compound & space group & case & theory & ionization potential [eV] \\
\hline
BaSrSeTe & R3m & (11-20) surface, 9.3 Å film & HSE06 & 4.57 \\